Zn_Hf near the a-HfO2/a-InGa3Zn2O8 interface, 1.3 Å from interface 2 in a-HfO2, coordinated by 6 O by HISS (remark: one site in one model; a metastable level in HSE06; the same calculation in HSE06 missed its lab check) → transition level above valence band of amorphous InGa3Zn2O8 (0/-1) 1.63 eV